When K$_2$AcBiSe$_4$ in #10 is calculated with HSE06, the computed smallest direct gap is 2.534 eV and the direction-averaged hole mass m$_h$ (harmonic mean) is 0.905 m_0.